Compound	Symmetry	System	Method	Remark	Result
Co	No. 194	self-supporting film (orientation (11-20), thickness 0.74 nm), 6-atomic-layer film with current flowing along [0001] at 300 K	RPBE on rescaled PBEsol geometries	not checked against measurements	ballistic conductance per unit width 9.61 G₀/nm; ballistic conductance per unit area 0.987 ×10¹⁵ S/m²; ballistic conductance per unit area relative to bulk 0.739; conductivity relative to bulk at the same constant relaxation time 0.846; relative contribution of the majority spin channel to the total ballistic conductance 49 %
CH3CH2CHCH2_ads on ruthenium (10-15)	-	-	detailed balance with unit sticking on RPBE//rev-vdW-DF2	the same calculation in rev-vdW-DF2 missed its lab check on binding energies	log10 k_des (s⁻¹) at 200 °C 8.5; log10 k_des (s⁻¹) at 300 °C 10.1; log10 k_des (s⁻¹) at 400 °C 11.2